Simulation summary

crystal, space group, method, result
BaGa2Ge2, "I4/mmm, #139", PBE, density 5.81 g/cm³; energy above competing phases 51 meV/atom; cohesive energy 3.29 eV/atom; states at Fermi level 0.39 per eV per atom
PdPtAgH, "P3m1, #156", r2SCAN+rVV10, density 13.81 g/cm³; energy above competing phases 86 meV/atom; cohesive energy 4.03 eV/atom; states at Fermi level 0.32 per eV per atom
Ag2ZrBr6, "R-3, #148", r2SCAN+rVV10, density 5.13 g/cm³; energy above competing phases 6 meV/atom; cohesive energy 3.42 eV/atom
Na2InPb, "P4/mmm, #123", r2SCAN+rVV10, density 5.79 g/cm³; energy above competing phases 65 meV/atom; cohesive energy 2.18 eV/atom; states at Fermi level 0.43 per eV per atom
ordered Hf0.5Zr0.5F4, "P-4, #81", r2SCAN, density 6.44 g/cm³; cohesive energy 5.91 eV/atom
CdTlAs, "P3m1, #156", r2SCAN, density 7.61 g/cm³; cohesive energy 2.08 eV/atom; states at Fermi level 0.098 per eV per atom
Li2PtP, "R3m, #160", r2SCAN, density 6.77 g/cm³; energy above competing phases -29 meV/atom; states at Fermi level 0.27 per eV per atom
MgRh4Al3, "Im-3m, #229", r2SCAN, density 7.95 g/cm³; energy above competing phases 0 meV/atom; states at Fermi level 0.18 per eV per atom